Y2ScGaN (space group P4/mmm), Ga_{N}⁰ defect, 30-atom cell, from the pure elements by r2SCAN+D3(BJ) => formation energy 7.3 eV
La2Rh2Bi (space group P4/mbm), (100) slab, 11.5 Å film by PET-OMAD-S (machine-learned potential) => surface energy 1.0 J/m²
La2IrAu3Ga4 (space group C222), Pt_{Au} defect (5-fold site), 1 in 9 by r2SCAN meta-GGA => density of states within about 0.4 eV of the Fermi level 0.525 states/eV per atom
RuAgF6 (space group P-31c), Ir_{Ru} defect, 1 in 6 by GGA-PBEsol => substitution energy 1.6 eV
IrNi5 (space group Amm2), (010) slab, 7.6 Å film by v2-sregTM => density of states within about 0.2 eV of the Fermi level 1.254 states/eV per atom, spin polarisation near the Fermi level -48.37 %, largest spin moment on one atom 0.879 μB
FrAt (space group Pm-3m), (110) surface, 16.5 Å film by HSE06 hybrid DFT => computed band gap 3.3 eV
Ta2NbW3 (space group C2/m), Hf_{Ta} defect (site 2 of 3), 1 in 12 by r2SCAN meta-GGA => density of states within about 0.4 eV of the Fermi level 0.759 states/eV per atom
SrAg5Se4 (space group Immm), (100) slab, 6.3 Å film by r2SCAN meta-GGA => surface energy 0.5 J/m²
vanadium(III) chloride (space group P-31m) by r2SCAN+D3(BJ) => largest spin moment on one atom 1.815 μB
RbAgO2 (space group C2/c), (100) slab, 13.1 Å film by r2SCAN+D3(BJ) => ionization potential 5.0 eV
TiCrAs (space group P-62m), Cr_{As}⁰ defect (next to 3 Cr and 6 Ti), 27-atom cell by SOGGA => density of states within about 0.4 eV of the Fermi level 0.681 states/eV per atom
V5Ir4Pt (space group P4/mmm), (110) surface, 7.7 Å film by r2SCAN meta-GGA => work function 4.9 eV